DFT results

r2SCAN gives W_C in CN4Si2 (space group #41) a Bader charge of the W atom (defect charge +2) of 2.43 e, a Bader charge of the W atom (defect charge +1) of 2.08 e, a Bader charge of the W atom (defect charge 0) of 2.37 e, a Bader charge of the W atom (defect charge -1) of 1.99 e, a Bader charge of the W atom (defect charge -2) of 2.27 e and a Bader charge of the W atom (defect charge -3) of 2.08 e.
r2SCAN gives W_i in ordered In0.25Al0.75As (space group #215) (ordered alloy) a Bader charge of the W atom (defect charge +3) of 0.55 e, a Bader charge of the W atom (defect charge +2) of 0.22 e, a Bader charge of the W atom (defect charge +1) of -0.14 e and a Bader charge of the W atom (defect charge 0) of -0.42 e.